Calculated properties

hydroxylated (001) surface of monoclinic HfO2 with 7.6 bridging OH per nm², recoil ejection of O from the surface, kick along the outward normal to the O atom, which has 2 O-Hf bonds to the surface and lies 0.78 Å below the highest atom, 1.06 nm² cell at 0 K by r2SCAN → mean O–Hf anchoring bond length, pre-kick 1.98 Å, initial Bader charge of the O recoil atom -1.24 e, mean Bader charge on the bonded Hf neighbors before the kick 2.61 e